DFT results

monoclinic AgMgGe₂O₆ in C2/c by HSE06 => sizes of the largest moments within atomic spheres (Ag) 0.53 μB, sizes of the largest moments within atomic spheres (O) 0.14 μB